{"compound": "KAlGe", "space_group": "P4/nmm, no. 129", "method": "r2SCAN", "formation energy [eV per atom]": -0.28}
{"compound": "Tl3ScF6", "space_group": "P4/mnc", "method": "r2SCAN", "magnetic moment [μB per atom]": 0.00}
{"compound": "Ca3SiO5", "space_group": "R-3", "method": "HSE06", "calculated band gap [eV]": 6.01}
{"compound": "Sn2IF3", "space_group": "P-3m1, no. 164", "method": "HSE06", "calculated band gap [eV]": 2.96}
{"compound": "Si4As2S11", "space_group": "Amm2, no. 38", "method": "r2SCAN", "formation energy [eV per atom]": -0.55}
{"compound": "RbWMoBr7", "space_group": "P1, no. 1", "method": "r2SCAN+rVV10", "magnetic moment [μB per atom]": 0.00}
{"compound": "Li2CuSb", "space_group": "F-43m", "method": "HSE06 with spin-orbit coupling", "excess of the least direct gap over the band gap by HSE06 with spin-orbit coupling [eV]": 0.92, "narrowing of HSE06's band gap by spin-orbit coupling [eV]": 0.20}
{"compound": "Cs4Li2Sc4S9", "space_group": "P3m1", "method": "r2SCAN", "volume [Å³ per atom]": 24.7}
{"compound": "K3Cu2F7", "space_group": "Immm, no. 71", "method": "HSE06", "formation energy [eV per atom]": -2.39}
{"compound": "Ba4CoNbO8", "space_group": "Cmmm, no. 65", "method": "r2SCAN", "volume [Å³ per atom]": 15.8}
{"compound": "EuPdIn4", "space_group": "Cmcm, no. 63", "method": "r2SCAN", "formation energy [eV per atom]": -0.58}
{"compound": "GdBi2O4F", "space_group": "I-4m2, no. 119", "method": "r2SCAN", "calculated least direct gap [eV]": 1.87}
{"compound": "Si2O3ClF", "space_group": "Pmn2_1, no. 31", "method": "HSE06", "calculated least direct gap [eV]": 7.53}
{"compound": "HoBi2O4Cl", "space_group": "P4/mmm, no. 123", "method": "HSE06", "remark": "4f levels left out", "calculated least direct gap [eV]": 2.74}
{"compound": "Tb2MgS4", "space_group": "Cmc2_1, no. 36", "method": "HSE06", "remark": "4f levels left out", "calculated least direct gap [eV]": 2.51}
{"compound": "MnCo7", "space_group": "R-3m, no. 166", "method": "r2SCAN", "volume [Å³ per atom]": 11.1}